compound; space group; method; remark; E_form [eV per atom]
Ni3Ge4; C2/m; HSE06; doubtful: it includes the strain energy of another functional's geometry; -0.25
PtNi2Ru5; Cm, monoclinic; MACE-MPA-0 (machine-learned potential); -; 0.13
KHI2; I4/mcm, tetragonal; r²SCAN; -; -0.97
CrLiCs2Br6; P-3m1, trigonal; SevenNet-0 (machine-learned potential); -; -1.52
ordered Y2Ni4Al0.5Ga0.5Ge3; I-42m, tetragonal; HSE06; -; -0.76
Al2GaAsSb2; Cm, monoclinic; rSCAN; doubtful: it includes the strain energy of another functional's geometry; -0.35
RhNi2Te6; P-31m; r²SCAN+rVV10; -; -0.32
ordered Y2Se0.5S1.5Te; C2, monoclinic; r²SCAN; -; -2.16
Rh5Cr2; C2/c, monoclinic; MACE-MPA-0 (machine-learned potential); -; -0.09
HgCd2SeTe2; P3m1, trigonal; vdW-DF3-opt1; -; -0.30
Nb4BSi; P4/mcc, tetragonal; r²SCAN; -; -0.61
Sb3AsSe8; Cm, monoclinic; r²SCAN; doubtful: it includes the strain energy of another functional's geometry; -0.19